Simulation summary

Cs2TlCrF6 (Fm-3m) by PBEsol → ν (Hill average) 0.335, aggregate compressional wave velocity VP 3.317 km s⁻¹, S-wave velocity of the polycrystalline material 1.653 km s⁻¹, elastic-constant Debye temperature TD 207.5 K
ZrMnRhGe (F-43m) by PBEsol → ν (Hill average) 0.324, aggregate compressional wave velocity VP 5.797 km s⁻¹, S-wave velocity of the polycrystalline material 2.955 km s⁻¹, elastic-constant Debye temperature TD 405.7 K